Relaxed structures from a DFT study of atomic Cl adsorbed on Si-terminated PtSi(011) (axes b < a < c) precovered with 17.7 Pt per nm²

They can include metastable forms and reference structures, such as a clean host or a free molecule. Learned potentials proposed many of the starting structures, and made any amorphous part.

A slab (ClPt76Si48), relaxed in rev-vdW-DF2 with the first 48 atoms held:
125
Lattice="13.2958 0 0 -5.9615 11.8844 0 0 0 25" pbc="T T F"
Si 6.135 1.099 6
Si 12.101 1.52 6
Si 1.321 4.07 6
Si 7.286 4.491 6
Si -3.494 7.041 6
Si 2.472 7.462 6
Si 4.988 10.012 6
Si -2.342 10.433 6
Pt 3.877 0.831 6.859
Pt 8.06 2.352 6.859
Pt -0.938 3.802 6.859
Pt 3.245 5.323 6.859
Pt 7.544 6.773 6.859
Pt -1.569 8.294 6.859
Pt 2.729 9.744 6.859
Pt 6.912 11.265 6.859
Pt 10.164 0.376 7.21
Pt 1.167 1.826 7.21
Pt 5.35 3.347 7.21
Pt 9.648 4.797 7.21
Pt 0.535 6.318 7.21
Pt 4.834 7.768 7.21
Pt -4.279 9.289 7.21
Pt 0.019 10.739 7.21
Si 7.906 0.108 8.069
Si 10.422 2.658 8.069
Si 3.091 3.079 8.069
Si 5.607 5.629 8.069
Si -1.723 6.051 8.069
Si 0.793 8.601 8.069
Si 6.758 9.022 8.069
Si -4.021 11.572 8.069
Si 4.608 0.151 9.099
Si 7.124 2.701 9.099
Si -0.206 3.122 9.099
Si 2.31 5.672 9.099
Si 8.275 6.093 9.099
Si -2.505 8.643 9.099
Si 3.461 9.065 9.099
Si 5.977 11.615 9.099
Pt 0.567 0.984 9.958
Pt 4.866 2.433 9.958
Pt 9.049 3.955 9.958
Pt 0.051 5.405 9.958
Pt 4.234 6.926 9.958
Pt 8.533 8.376 9.958
Pt -0.58 9.897 9.958
Pt 3.719 11.347 9.958
Pt 2.164 3.437 10.215
Pt 1.518 7.895 10.245
Pt 5.83 9.368 10.224
Pt 6.94 0.461 10.259
Pt 11.149 1.958 10.254
Pt 6.349 4.947 10.309
Pt -2.685 6.401 10.261
Pt -3.283 10.881 10.303
Si 8.87 1.703 11.131
Si -1.944 4.263 11.111
Si -0.758 7.64 11.14
Si 1.717 10.204 11.078
Si 2.933 1.27 11.159
Si 4.112 4.632 11.186
Si 6.6 7.216 11.195
Si 7.786 10.561 11.2
Si 0.778 4.658 12.204
Si 4.447 10.602 12.207
Si -0.459 1.23 12.312
Si 5.502 1.67 12.255
Si 8.01 4.276 12.283
Si 3.23 7.183 12.291
Si 9.181 7.617 12.273
Si -1.616 10.186 12.291
Pt 1.532 2.445 12.731
Pt 5.206 8.396 12.782
Pt 10.435 1.055 12.917
Pt 0.831 6.986 12.899
Pt 10.034 5.429 12.99
Pt 0.404 11.373 12.989
Pt 5.672 3.945 13.13
Pt 2.474 9.43 13.141
Pt -1.171 3.503 13.194
Pt 3.054 5.018 13.231
Pt -3.949 9.893 13.155
Pt 6.704 10.934 13.234
Pt 3.612 0.495 13.333
Pt 7.799 2.013 13.256
Pt -1.8 7.924 13.285
Pt 7.277 6.447 13.383
Si 9.777 3.272 14.207
Si 0.168 9.198 14.22
Si 2.662 11.724 14.267
Si -0.923 5.748 14.353
Si 4.399 2.436 14.677
Si 8.056 8.41 14.689
Pt 0.103 1.419 14.813
Si 5.401 5.673 14.892
Pt 3.709 7.433 14.886
Si -4.103 11.634 14.988
Pt 2.246 3.252 15.219
Pt 5.88 9.21 15.32
Pt 1.522 5.871 15.379
Pt 5.208 11.805 15.393
Pt 6.42 1.83 15.827
Pt -3.196 7.78 15.809
Pt 3.358 10.025 15.848
Pt 10.509 5.137 15.938
Pt 0.847 11.08 15.935
Pt 10.985 2.418 16.02
Pt -0.269 4.039 15.975
Pt 4.334 0.136 16.114
Pt 8.08 6.054 16.14
Pt 1.35 8.371 16.079
Pt 8.539 3.408 16.222
Pt -1.094 9.359 16.235
Pt 8.883 0.793 16.392
Pt -0.737 6.74 16.483
Pt 3.698 5.206 16.591
Pt 7.384 11.127 16.576
Pt 6.173 4.327 16.693
Pt -3.454 10.251 16.781
Pt 5.684 7.001 16.863
Pt 1.985 1.1 17.028
Pt 4.157 2.65 17.063
Pt 7.823 8.561 17.075
Cl 0.502 2.648 18.088

A slab (ClPt76Si48), relaxed in rev-vdW-DF2 with the first 48 atoms held:
125
Lattice="13.2958 0 0 -5.9615 11.8844 0 0 0 25" pbc="T T F"
Si 6.135 1.099 6
Si 12.101 1.52 6
Si 1.321 4.07 6
Si 7.286 4.491 6
Si -3.494 7.041 6
Si 2.472 7.462 6
Si 4.988 10.012 6
Si -2.342 10.433 6
Pt 3.877 0.831 6.859
Pt 8.06 2.352 6.859
Pt -0.938 3.802 6.859
Pt 3.245 5.323 6.859
Pt 7.544 6.773 6.859
Pt -1.569 8.294 6.859
Pt 2.729 9.744 6.859
Pt 6.912 11.265 6.859
Pt 10.164 0.376 7.21
Pt 1.167 1.826 7.21
Pt 5.35 3.347 7.21
Pt 9.648 4.797 7.21
Pt 0.535 6.318 7.21
Pt 4.834 7.768 7.21
Pt -4.279 9.289 7.21
Pt 0.019 10.739 7.21
Si 7.906 0.108 8.069
Si 10.422 2.658 8.069
Si 3.091 3.079 8.069
Si 5.607 5.629 8.069
Si -1.723 6.051 8.069
Si 0.793 8.601 8.069
Si 6.758 9.022 8.069
Si -4.021 11.572 8.069
Si 4.608 0.151 9.099
Si 7.124 2.701 9.099
Si -0.206 3.122 9.099
Si 2.31 5.672 9.099
Si 8.275 6.093 9.099
Si -2.505 8.643 9.099
Si 3.461 9.065 9.099
Si 5.977 11.615 9.099
Pt 0.567 0.984 9.958
Pt 4.866 2.433 9.958
Pt 9.049 3.955 9.958
Pt 0.051 5.405 9.958
Pt 4.234 6.926 9.958
Pt 8.533 8.376 9.958
Pt -0.58 9.897 9.958
Pt 3.719 11.347 9.958
Pt 11.148 1.951 10.247
Pt 2.165 3.425 10.226
Pt 1.519 7.893 10.245
Pt 5.833 9.368 10.232
Pt 6.939 0.465 10.254
Pt 6.349 4.95 10.306
Pt -2.689 6.406 10.255
Pt -3.28 10.888 10.309
Si 8.87 1.701 11.129
Si -1.95 4.265 11.075
Si -0.753 7.639 11.13
Si 1.718 10.206 11.072
Si 2.941 1.268 11.197
Si 4.113 4.629 11.182
Si 6.596 7.217 11.195
Si 7.785 10.565 11.2
Si 0.791 4.645 12.202
Si 4.455 10.594 12.204
Si -0.444 1.23 12.3
Si 5.507 1.683 12.275
Si 8.017 4.281 12.28
Si 3.244 7.176 12.296
Si 9.178 7.634 12.266
Si -1.62 10.221 12.29
Pt 1.543 2.435 12.772
Pt 5.219 8.398 12.799
Pt 10.436 1.044 12.912
Pt 0.821 6.979 12.91
Pt 10.045 5.448 12.988
Pt 0.421 11.384 12.981
Pt -1.194 3.477 13.134
Pt 5.688 3.961 13.129
Pt 2.476 9.403 13.126
Pt 3.055 5.015 13.226
Pt -3.95 9.908 13.161
Pt 6.715 10.95 13.243
Pt 7.811 2.025 13.257
Pt -1.812 7.957 13.256
Pt 3.636 0.507 13.391
Pt 7.291 6.452 13.379
Si 9.802 3.271 14.195
Si 0.171 9.206 14.193
Si 2.671 11.72 14.236
Si -0.971 5.768 14.261
Si 4.458 2.474 14.722
Si 8.057 8.409 14.684
Pt 0.059 1.489 14.878
Si 5.45 5.67 14.912
Pt 3.737 7.419 14.896
Si -4.167 11.661 14.938
Pt 2.297 3.246 15.257
Pt 1.557 5.85 15.405
Pt 5.887 9.23 15.351
Pt 5.216 11.819 15.404
Pt -0.27 4.069 15.843
Pt -3.192 7.772 15.816
Pt 3.359 10.039 15.807
Pt 10.52 5.128 15.931
Pt 0.869 11.072 15.935
Pt 6.4 1.834 15.967
Pt 10.995 2.433 16.048
Pt 1.37 8.363 16.037
Pt 4.395 0.099 16.149
Pt 8.091 6.057 16.149
Pt 8.548 3.421 16.203
Pt -1.081 9.349 16.203
Pt 8.874 0.814 16.358
Pt -0.725 6.729 16.391
Pt 3.745 5.202 16.577
Pt 7.386 11.149 16.609
Pt 6.206 4.346 16.747
Pt -3.447 10.252 16.709
Pt 1.99 1.069 16.944
Pt 5.701 7.018 16.879
Pt 7.837 8.576 17.068
Pt 4.222 2.631 17.24
Cl 2.473 2.665 18.816

A slab (ClPt76Si48), relaxed in rev-vdW-DF2 with the first 48 atoms held:
125
Lattice="13.2958 0 0 -5.9615 11.8844 0 0 0 25" pbc="T T F"
Si 6.135 1.099 6
Si 12.101 1.52 6
Si 1.321 4.07 6
Si 7.286 4.491 6
Si -3.494 7.041 6
Si 2.472 7.462 6
Si 4.988 10.012 6
Si -2.342 10.433 6
Pt 3.877 0.831 6.859
Pt 8.06 2.352 6.859
Pt -0.938 3.802 6.859
Pt 3.245 5.323 6.859
Pt 7.544 6.773 6.859
Pt -1.569 8.294 6.859
Pt 2.729 9.744 6.859
Pt 6.912 11.265 6.859
Pt 10.164 0.376 7.21
Pt 1.167 1.826 7.21
Pt 5.35 3.347 7.21
Pt 9.648 4.797 7.21
Pt 0.535 6.318 7.21
Pt 4.834 7.768 7.21
Pt -4.279 9.289 7.21
Pt 0.019 10.739 7.21
Si 7.906 0.108 8.069
Si 10.422 2.658 8.069
Si 3.091 3.079 8.069
Si 5.607 5.629 8.069
Si -1.723 6.051 8.069
Si 0.793 8.601 8.069
Si 6.758 9.022 8.069
Si -4.021 11.572 8.069
Si 4.608 0.151 9.099
Si 7.124 2.701 9.099
Si -0.206 3.122 9.099
Si 2.31 5.672 9.099
Si 8.275 6.093 9.099
Si -2.505 8.643 9.099
Si 3.461 9.065 9.099
Si 5.977 11.615 9.099
Pt 0.567 0.984 9.958
Pt 4.866 2.433 9.958
Pt 9.049 3.955 9.958
Pt 0.051 5.405 9.958
Pt 4.234 6.926 9.958
Pt 8.533 8.376 9.958
Pt -0.58 9.897 9.958
Pt 3.719 11.347 9.958
Pt 11.144 1.948 10.245
Pt 2.162 3.438 10.223
Pt 1.522 7.896 10.244
Pt 5.835 9.366 10.24
Pt 6.945 0.461 10.264
Pt 6.35 4.947 10.308
Pt -2.69 6.401 10.255
Pt -3.286 10.881 10.282
Si 2.934 1.275 11.134
Si 8.872 1.706 11.144
Si -1.953 4.261 11.075
Si -0.752 7.634 11.125
Si 1.724 10.204 11.084
Si 4.112 4.635 11.194
Si 6.594 7.212 11.212
Si 7.786 10.562 11.204
Si 5.556 1.691 12.24
Si 0.782 4.649 12.208
Si 4.458 10.592 12.211
Si -0.461 1.198 12.318
Si 8.017 4.279 12.298
Si 3.238 7.167 12.308
Si 9.172 7.628 12.274
Si -1.573 10.191 12.268
Pt 1.523 2.421 12.741
Pt 5.206 8.397 12.818
Pt 10.451 1.041 12.915
Pt 0.831 6.997 12.898
Pt 10.029 5.451 12.995
Pt 0.436 11.385 13.002
Pt -1.198 3.488 13.132
Pt 5.684 3.964 13.121
Pt 2.483 9.426 13.149
Pt -3.916 9.919 13.102
Pt 3.037 4.99 13.245
Pt 3.668 0.511 13.279
Pt 7.82 2.015 13.281
Pt -1.812 7.94 13.251
Pt 6.724 10.896 13.278
Pt 7.279 6.473 13.41
Si 9.801 3.25 14.239
Si 0.173 9.197 14.209
Si -0.983 5.76 14.267
Si 2.727 11.707 14.29
Si 4.359 2.487 14.641
Si 8.01 8.53 14.65
Pt 0.029 1.368 14.826
Si -4.079 11.801 14.824
Si 5.398 5.673 14.905
Pt 3.656 7.384 14.889
Pt 2.153 3.221 15.266
Pt 1.448 5.827 15.378
Pt 5.842 9.185 15.388
Pt 5.185 11.735 15.399
Pt -3.309 7.671 15.722
Pt 6.34 1.741 15.818
Pt -0.373 4.003 15.838
Pt 10.423 5.041 15.936
Pt 3.289 9.952 15.878
Pt 0.759 11.005 15.927
Pt 4.233 0.055 16.047
Pt 10.94 2.333 16.078
Pt 1.251 8.319 16.093
Pt -1.237 9.3 16.134
Pt 8.461 3.317 16.22
Pt 7.985 5.945 16.153
Pt 8.816 0.708 16.429
Pt -0.842 6.68 16.409
Pt -3.698 10.19 16.48
Pt 3.627 5.148 16.583
Pt 6.075 4.226 16.671
Pt 5.591 6.934 16.902
Pt 1.907 0.961 17.005
Pt 4.052 2.558 17.026
Pt 7.749 8.42 17.078
Pt 7.077 10.977 17.085
Cl -0.083 1.075 18.402

A slab (ClPt76Si48), relaxed in rev-vdW-DF2 with the first 48 atoms held:
125
Lattice="13.2958 0 0 -5.9615 11.8844 0 0 0 25" pbc="T T F"
Si 6.135 1.099 6
Si 12.101 1.52 6
Si 1.321 4.07 6
Si 7.286 4.491 6
Si -3.494 7.041 6
Si 2.472 7.462 6
Si 4.988 10.012 6
Si -2.342 10.433 6
Pt 3.877 0.831 6.859
Pt 8.06 2.352 6.859
Pt -0.938 3.802 6.859
Pt 3.245 5.323 6.859
Pt 7.544 6.773 6.859
Pt -1.569 8.294 6.859
Pt 2.729 9.744 6.859
Pt 6.912 11.265 6.859
Pt 10.164 0.376 7.21
Pt 1.167 1.826 7.21
Pt 5.35 3.347 7.21
Pt 9.648 4.797 7.21
Pt 0.535 6.318 7.21
Pt 4.834 7.768 7.21
Pt -4.279 9.289 7.21
Pt 0.019 10.739 7.21
Si 7.906 0.108 8.069
Si 10.422 2.658 8.069
Si 3.091 3.079 8.069
Si 5.607 5.629 8.069
Si -1.723 6.051 8.069
Si 0.793 8.601 8.069
Si 6.758 9.022 8.069
Si -4.021 11.572 8.069
Si 4.608 0.151 9.099
Si 7.124 2.701 9.099
Si -0.206 3.122 9.099
Si 2.31 5.672 9.099
Si 8.275 6.093 9.099
Si -2.505 8.643 9.099
Si 3.461 9.065 9.099
Si 5.977 11.615 9.099
Pt 0.567 0.984 9.958
Pt 4.866 2.433 9.958
Pt 9.049 3.955 9.958
Pt 0.051 5.405 9.958
Pt 4.234 6.926 9.958
Pt 8.533 8.376 9.958
Pt -0.58 9.897 9.958
Pt 3.719 11.347 9.958
Pt 11.152 1.954 10.243
Pt 2.164 3.43 10.231
Pt 1.525 7.896 10.245
Pt 5.832 9.374 10.235
Pt 6.941 0.46 10.259
Pt 6.341 4.944 10.307
Pt -2.688 6.4 10.257
Pt -3.284 10.887 10.302
Si 8.876 1.7 11.127
Si -1.944 4.262 11.084
Si -0.747 7.634 11.12
Si 1.724 10.206 11.081
Si 2.923 1.275 11.182
Si 4.11 4.625 11.202
Si 6.578 7.221 11.184
Si 7.786 10.558 11.212
Si 0.793 4.66 12.21
Si 4.468 10.605 12.212
Si -0.429 1.231 12.312
Si 5.507 1.666 12.258
Si 8.013 4.258 12.278
Si 3.255 7.191 12.312
Si 9.163 7.61 12.256
Si -1.606 10.201 12.276
Pt 1.549 2.46 12.79
Pt 5.233 8.419 12.813
Pt 10.46 1.056 12.9
Pt 0.834 6.995 12.91
Pt 10.039 5.431 12.981
Pt 0.414 11.372 12.99
Pt -1.18 3.49 13.149
Pt 5.672 3.937 13.143
Pt 2.489 9.427 13.141
Pt -3.945 9.874 13.139
Pt -1.812 7.941 13.24
Pt 7.81 2.003 13.256
Pt 3.057 5.023 13.255
Pt 7.27 6.431 13.345
Pt 6.744 10.944 13.277
Pt 3.613 0.489 13.353
Si 9.802 3.263 14.194
Si 0.183 9.193 14.2
Si -0.962 5.796 14.287
Si 2.701 11.731 14.271
Si 4.367 2.443 14.674
Si 8 8.381 14.691
Pt 0.06 1.502 14.895
Si 5.435 5.673 14.91
Pt 3.74 7.435 14.893
Si -4.207 11.63 14.884
Pt 2.217 3.298 15.338
Pt 1.535 5.891 15.41
Pt 5.918 9.234 15.439
Pt 5.206 11.83 15.393
Pt -3.214 7.813 15.67
Pt 6.429 1.848 15.811
Pt 3.381 10.025 15.84
Pt -0.301 4.097 15.863
Pt 10.502 5.161 15.919
Pt 0.88 11.087 15.931
Pt 4.409 0.13 16.11
Pt 10.988 2.446 16.061
Pt 8.061 6.083 16.075
Pt 1.367 8.386 16.075
Pt 8.547 3.432 16.197
Pt -1.084 9.364 16.192
Pt 8.891 0.811 16.403
Pt -0.748 6.76 16.429
Pt 3.727 5.219 16.601
Pt 7.391 11.2 16.616
Pt 6.197 4.335 16.727
Pt -3.447 10.282 16.664
Pt 2.031 1.086 16.865
Pt 5.68 7.011 16.892
Pt 4.169 2.651 17.063
Pt 7.782 8.625 17.207
Cl 9.032 8.119 19.047

A slab (ClPt76Si48), relaxed in rev-vdW-DF2 with the first 48 atoms held:
125
Lattice="13.2958 0 0 -5.9615 11.8844 0 0 0 25" pbc="T T F"
Si 6.135 1.099 6
Si 12.101 1.52 6
Si 1.321 4.07 6
Si 7.286 4.491 6
Si -3.494 7.041 6
Si 2.472 7.462 6
Si 4.988 10.012 6
Si -2.342 10.433 6
Pt 3.877 0.831 6.859
Pt 8.06 2.352 6.859
Pt -0.938 3.802 6.859
Pt 3.245 5.323 6.859
Pt 7.544 6.773 6.859
Pt -1.569 8.294 6.859
Pt 2.729 9.744 6.859
Pt 6.912 11.265 6.859
Pt 10.164 0.376 7.21
Pt 1.167 1.826 7.21
Pt 5.35 3.347 7.21
Pt 9.648 4.797 7.21
Pt 0.535 6.318 7.21
Pt 4.834 7.768 7.21
Pt -4.279 9.289 7.21
Pt 0.019 10.739 7.21
Si 7.906 0.108 8.069
Si 10.422 2.658 8.069
Si 3.091 3.079 8.069
Si 5.607 5.629 8.069
Si -1.723 6.051 8.069
Si 0.793 8.601 8.069
Si 6.758 9.022 8.069
Si -4.021 11.572 8.069
Si 4.608 0.151 9.099
Si 7.124 2.701 9.099
Si -0.206 3.122 9.099
Si 2.31 5.672 9.099
Si 8.275 6.093 9.099
Si -2.505 8.643 9.099
Si 3.461 9.065 9.099
Si 5.977 11.615 9.099
Pt 0.567 0.984 9.958
Pt 4.866 2.433 9.958
Pt 9.049 3.955 9.958
Pt 0.051 5.405 9.958
Pt 4.234 6.926 9.958
Pt 8.533 8.376 9.958
Pt -0.58 9.897 9.958
Pt 3.719 11.347 9.958
Pt 11.148 1.956 10.238
Pt 2.164 3.426 10.231
Pt 5.829 9.368 10.228
Pt 6.941 0.462 10.257
Pt 6.348 4.946 10.31
Pt -2.687 6.404 10.257
Pt 1.52 7.897 10.251
Pt -3.278 10.887 10.304
Si 8.864 1.708 11.125
Si -1.946 4.261 11.083
Si -0.751 7.638 11.132
Si 1.723 10.209 11.088
Si 2.923 1.275 11.193
Si 4.113 4.627 11.197
Si 6.596 7.214 11.193
Si 7.787 10.564 11.184
Si 0.787 4.658 12.209
Si 4.473 10.599 12.211
Si -0.434 1.23 12.297
Si 5.503 1.672 12.262
Si 8.008 4.264 12.284
Si 3.235 7.197 12.293
Si 9.172 7.611 12.272
Si -1.609 10.214 12.285
Pt 1.537 2.455 12.794
Pt 5.224 8.396 12.795
Pt 10.45 1.061 12.87
Pt 0.822 6.996 12.922
Pt 10.044 5.429 12.983
Pt 0.414 11.38 12.99
Pt -1.185 3.471 13.147
Pt 5.67 3.947 13.143
Pt -3.933 9.879 13.143
Pt 3.05 5.035 13.24
Pt 2.492 9.443 13.153
Pt 6.756 10.947 13.242
Pt 7.809 2.006 13.265
Pt -1.813 7.953 13.257
Pt 3.606 0.496 13.37
Pt 7.287 6.432 13.373
Si 9.795 3.261 14.198
Si 0.175 9.214 14.198
Si -0.992 5.778 14.254
Si 2.729 11.739 14.3
Si 4.383 2.445 14.682
Si 8.085 8.379 14.713
Pt 0.061 1.461 14.917
Si 5.403 5.689 14.895
Pt 3.713 7.453 14.891
Si -4.228 11.63 14.889
Pt 2.229 3.31 15.314
Pt 5.952 9.23 15.287
Pt 5.194 11.809 15.327
Pt 1.546 5.894 15.424
Pt 6.446 1.85 15.811
Pt -0.298 4.096 15.828
Pt -3.21 7.791 15.929
Pt 3.385 10.02 15.881
Pt 0.889 11.093 15.936
Pt 10.995 2.432 16.046
Pt 10.506 5.141 15.953
Pt 4.419 0.145 16.13
Pt 8.073 6.08 16.147
Pt 1.348 8.397 16.067
Pt 8.549 3.431 16.206
Pt -1.102 9.393 16.191
Pt 8.904 0.805 16.441
Pt -0.753 6.768 16.371
Pt 3.721 5.234 16.624
Pt 6.185 4.339 16.69
Pt -3.474 10.325 16.676
Pt 5.674 7.037 16.845
Pt 7.323 11.326 16.763
Pt 2.052 1.122 16.874
Pt 4.176 2.665 17.064
Pt 7.861 8.569 17.179
Cl 6.732 9.997 18.729
